First-principles data

compound	symmetry	case	method	remark	result
In3Ga2P4Sb	R3m	-	hybrid DFT (HSE06)	-	computed band gap Eg 0.0 eV
MgPd5Te	P4/mmm	-	DFT (r2SCAN)	-	density of states within about 0.2 eV of the Fermi energy 0.276 states/eV per atom
V5Ru3	Cmmm	-	hybrid DFT (HSE06)	-	formation energy from the elements -0.5 eV per atom
BaZnSbH	P3m1	-	DFT-PBEsol	-	volume per atom 22 Å³ per atom
TiZrTaSe6	P3m1	+1.5% biaxial strain in the (0001) plane	rVV10	without LO-TO splitting	ω_max(Γ) 267 cm-1
HgSb2S4	C2/m	-	DFT-PBEsol	-	Debye temperature from elastic constants 176.1 K
Cd4SSeTe2	R3m	ε_biax = -1% in the (0001) plane	DFT-PBEsol	-	lowest optical-branch frequency at the BZ center (negative for an imaginary mode) 22.86 cm-1
HfNbZn2	Fm-3m	-	DFT-PBEsol	-	lowest optical-branch frequency at the BZ center (negative for an imaginary mode) 143.6 cm-1
RhPt2Cu	Pmmm	-	DFT (r2SCAN)	-	polycrystalline shear wave velocity 2.249 km/s; Debye temperature from elastic constants 311.9 K
IrCu3	Pmm2	-	revTPSS	-	computed band gap Eg 0.0 eV
Al6P3AsSb2	P3m1	uniaxial strain ∥ [0001]: -0.5%	revTPSS	-	volume per atom 24 Å³ per atom
In2Hf2O7	C2/m	-	TM	doubtful: it includes the strain energy of another functional's geometry	formation energy from the elements -2.6 eV per atom
Ta2WO8	Cm	-	DFT (r2SCAN)	-	volume per atom 14 Å³ per atom
ZrCuIn	F-43m	in the ZrAuIn lattice	DFT (LDA)	-	density of states within about 0.2 eV of the Fermi energy 0.200 states/eV per atom; average electron speed at the Fermi level 2.524 10⁵ m/s
HfNb2Mn	Immm	-	MACE-MPA-0 (machine-learned potential)	-	bulk modulus K 150 GPa
ordered Mg0.75Cd0.25Se	P-4m2	-	PBE0-1/3	-	lowest optical-branch frequency at the BZ center (negative for an imaginary mode) 49.51 cm-1